Simulation summary

r2SCAN+rVV10 predicts that the reaction O-Zr(C5H5)(NMe2)2* + H2O → O-Zr(C5H5)(NMe2)(OH)* + HNMe2 (co-reactant's ligand exchange; following O-H* + ZrCp(NMe2)3 → O-Zr(C5H5)(NMe2)2* + HNMe2; the grafted Zr is bonded to two O and one OH of the surface) on hydroxylated monoclinic ZrO2(001), with 7.5 bridging OH per nm² (1.07 nm² cell) has a final-state Zr–O bond length (new bond) of 2.00 Å.